r2SCAN + Boltzmann transport gives L11 CuPt (remark: this method missed its lab check) a ρ_a(295 K), phonon-limited of 2.89 μΩ cm, a ρ_c(295 K), phonon-limited of 4.68 μΩ cm and a direction-averaged phonon-limited resistivity at 295 K of 3.31 μΩ cm.

transition-state theory on optB88-vdW//r2SCAN+rVV10 predicts that the reaction SiCl4 → SiCl3* + Cl* on bare (100)-oriented Si surface reconstructed into a p(2×2) pattern of tilted dimers (surface cell area 1.18 nm², p = 10 Pa) (remark: r2SCAN+rVV10 missed its lab check on sticking probabilities; a lower path may exist; the path was followed in a higher electronic state; with estimated vibrations) has an Arrhenius activation energy at 250 °C, relative to the adsorbed state of 0.36 eV, a log10 of the first-order rate constant for reaction of the adsorbed species, in s⁻¹, at 250 °C of 9.2, a base-10 logarithm of the reverse rate coefficient in s⁻¹ at 250 °C of -7.4 and a log10 of the fraction of impinging molecules that react at 250 °C of -2.2.

ωB97M-V/C-PCM//B3LYP-D4 predicts that the breaking of the Ti-O bond in a cluster model of TiO2, TiF3-OTi(OH)3, on reaction with F⁻ in the aqueous phase (3 extra explicit H2O, [etchant] = 1 M, incoming ligand coordinates to the metal first) (remark: this method missed its lab check; the change with temperature is unreliable; the metal has fewer neighbors than in many solids, so may react far more easily than its film; the metal may hold too few waters; ωB97M-V's barriers on metals are below measured ones; forms with a further bridge, which can be much lower, were left out) has a base-10 logarithm of the per-bond Eyring rate in s⁻¹ at 80 °C and an etchant concentration of 1 mol L⁻¹ of 4.3.

r2SCAN+rVV10 on rescaled PBEsol geometries gives the step along [1-11] on the (110) surface of ruthenium aluminide (RuAl) (space group Pm-3m) (vicinal model: unreconstructed (5 4 -1), single-height steps, terrace width = 10.9 Å) (remark: this method missed its lab check; run without spin, though a magnetic state lies lower) a ledge formation energy per edge repeat unit of 863 meV and a formation energy per unit length of step edge of 167.2 meV/Å.

RPBE on rescaled rev-vdW-DF2 geometries gives B in place of one Si atom 2.1 Å below the Sc-terminated ScSi(010) surface (axes c < a < b) (remark: the same calculation in rev-vdW-DF2 missed its lab check on pure metals; run without spin, though it may be magnetic; reference state: run without spin, though it may be magnetic) an energy change on moving the impurity to this site from an equivalent site 5.4 Å below the surface of -0.01 eV.

HSE06 on r2SCAN geometries gives a Zn atom (bonded to 4 O; 2.39 Å from the defect) at interstitial H (charge +1; as a hydroxyl; nearest metals Ga at 2.3 Å, Zn at 2.4 Å, Ga at 2.8 Å, In at 3.1 Å and Zn at 3.2 Å) in amorphous In-Ga-Zn-O (In:Ga:Zn = 4:2:3) (remark: such values missed their lab check; a learned potential made the glass) a C_Q (e²qQ/h) of ⁶⁷Zn of 19.7 MHz.

vdW-DF2 predicts that AlMeCl2 adsorbed on TiN(111), with a full layer of NH in the places of the next N (intact molecule, surface coverage 1.08 nm^-2) (remark: an idealized termination) has a shortest Al_ads–N_surf bond distance of 1.98 Å.

scalar-relativistic ωB97M-V gives the Be–Cu pair (neutral atoms, isolated) (lowest potential curve found, separated-atom asymptote set to zero) (remark: not checked against measurements) a pair interaction energy at an interatomic distance of 1.4 Å of 2.416 eV, a pair interaction energy at an interatomic distance of 1.5 Å of 1.041 eV, a pair interaction energy at an interatomic distance of 1.6 Å of 0.112 eV and a pair interaction energy at an interatomic distance of 1.8 Å of -0.871 eV.

r2SCAN+rVV10 predicts that polar orthorhombic (Pca2_1) ZrO2, Y on 6.25% of cation sites, compensating O vacancies on 1.56% of O sites, uncompensated O vacancies on 1.56% of O sites (zero external stress, random alloy modelled by one Zr30Y2O62 SQS) has an effective coordination number of Y of 6.4, a mean bond length at Y sites of 2.259 Å, an effective coordination number of Zr of 6.5, a mean bond length at Zr sites of 2.143 Å, an effective coordination number of O of 3.4 and a mean bond length at O sites of 2.147 Å.

harmonic transition-state theory on r2SCAN+rVV10//rev-vdW-DF2 predicts that CF2O* → CF2* + O* on W(110) (remark: the same calculation in rev-vdW-DF2 missed its lab check on barriers) has a log10 k_fwd (s⁻¹) at 200 °C of 12.5, a log10 k_fwd (s⁻¹) at 300 °C of 12.6, a log10 k_fwd (s⁻¹) at 400 °C of 12.7, a log₁₀(k_−1/s⁻¹), reverse step, per site with θ = 1 for each reacting adsorbate, T = 300 °C of 0.4 and a log10 of the fraction of gas-phase collisions with the surface that lead to reaction at 300 °C of 0.0.

HSE06 ΔSCF on r2SCAN+rVV10 geometries gives a surface O atom (bonded to Si, and to Si of the adsorbate; 0.4 Å below the adsorbate-free surface's top heavy atom) beside the adsorbed product of the step O-H* + Si(nPr)Cl3 → O-Si(nPr)Cl2* + HCl on amorphous SiO2 surface at a coverage of 4.1 OH per nm² (adsorbed at an areal density of 0.69/nm²) (remark: its lab check passed, but had no case like this; one small patch, and a learned potential made the glass; the surface is metastable, as it has a lower form; the product may have lower forms) an O 1s core-level binding energy (CLBE, from the surface's pre-adsorption vacuum level, aligned to one measured peak) of 538.17 eV and a ΔBE(O 1s) vs. the substrate peak of 0.00 eV.

r2SCAN predicts that the Σ29 (423)[11-2] symmetric tilt grain boundary in diamond-cubic Ge (remark: not checked against measurements; a lower structure may exist; may depend on the cell's size) has a grain boundary formation energy of 0.682 J/m² and a grain boundary excess volume per unit area of 0.12 Å.

r2SCAN gives interstitial Mg in amorphous GeO2 (for q = +2, averaged over cells with only the lowest-energy site of each counted) (remark: a learned potential made the glass) a Bader partial charge of magnesium of 1.78 e and a total magnetisation of 0 μ_B.

rev-vdW-DF2 predicts that the SiCl adlayer on the Si-terminated TiSi(210) surface (b < c < a) (slab cell with a surface area of 0.97 nm²) (remark: not checked against measurements) has an E_f/adsorbate (mean) at 1.0 per nm², gas references SiH4, HCl and H2 of -1.21 eV and an E_f/adsorbate (mean) at 12.3 per nm², gas references SiH4, HCl and H2 of -0.65 eV.

PBE0-D3(BJ)/SMD//B3LYP-D4 predicts that Zr–N bond breaking by acid (H3O⁺) hydrolysis at an oxidized zirconium nitride surface in water (cluster model: Zr(OH)3-NHZr(OH)3) (with 3 extra water molecules treated explicitly, 1 mol L⁻¹ etchant, via hydrolysis) (remark: this method missed its lab check; the change with temperature is unreliable; rough, as its top isn't a saddle; the metal has fewer neighbors than in many solids, so may react far more easily than its film; the metal may hold too few waters; ωB97M-V's barriers on metals are below measured ones; forms with a further bridge, which can be much lower, were left out) has a base-10 logarithm of the per-bond Eyring rate in s⁻¹ at 80 °C and an etchant concentration of 1 mol L⁻¹ of 5.9 and a base-10 logarithm of the per-bond Eyring rate in s⁻¹ at 160 °C and an etchant concentration of 1 mol L⁻¹ of 7.3.

r2SCAN+rVV10 predicts that the reaction [C4H7O]* + Hf(MeCp)2Me(OMe) → Me* + [C4H7O]Hf(MeCp)2(OMe)* (Hf(MeCp)2Me(OMe) = methoxo(methyl)bis(methylcyclopentadienyl)hafnium) at a full inhibitor layer of butanal (bound by butanal → C4H7O* + ½ H2; 3.8 per nm²) on pristine Ru(0001) (in-plane cell area 1.57 nm²) (remark: not checked against measurements; a product has no bond to the surface, and might desorb) has a ΔE, separated reactants → adsorbed products of -0.81 eV.